{"formula": "β-Si3N4(0001) with 6.0 NH2 and 6.0 NH per nm²", "case": "reaction N-H* + Sb(OEt)3 → N-Sb(OEt)2* + EtOH (first ligand exchange), 1.50 nm² cell", "xc": "r²SCAN+rVV10", "Bader charge of the reacting N atom at the transition state [e]": -1.68, "Bader charge of the reacting H atom at the transition state [e]": 0.55, "Bader charge of the reacting Sb atom at the transition state [e]": 1.85, "Bader charge of the reacting O atom at the transition state [e]": -1.21}
{"formula": "clean InN (11-20)", "case": "reaction AlCl3(g) → AlCl2* + Cl* (dissociative adsorption; AlCl2 goes to the In atom and Cl to the N atom) at two bonded surface atoms (bare In and bare N), lateral cell area of 1.40 nm²", "xc": "r²SCAN+rVV10", "Bader charge of the reacting N atom at the transition state [e]": -1.04, "Bader charge of the reacting In atom at the transition state [e]": 1.04, "Bader charge of the reacting Al atom at the transition state [e]": 2.41, "Bader charge of the reacting Cl atom at the transition state [e]": -0.26}
{"formula": "clean AlN(11-20)", "case": "reaction AsH3(g) → AsH2* + H* (dissociative adsorption; AsH2 goes to the Al atom and H to the N atom) at two bonded surface atoms (bare Al and bare N), 1.07 nm² cell", "xc": "r²SCAN+rVV10", "remark": "charges from the smooth valence density", "Bader charge on the reacting N atom in the transition state [e]": -2.18, "Bader charge on the reacting Al atom in the transition state [e]": 2.37, "Bader charge on the reacting As atom in the transition state [e]": 0.24, "Bader charge on the reacting H atom in the transition state [e]": 0.12}